First-principles data

[r²SCAN] SnGeSi (Pmm2), In_Sn defect (site 3 of 4), 12.5% In: near-Fermi-level density of states (DOS, window half-width ≈ 0.4 eV) = 0.082 states/eV per atom